Calculated properties

rhombohedral YAlCO (space group R3̄m, #166), -2.4% uniaxial strain along [11-20]; M11; computed band gap: 6.1 eV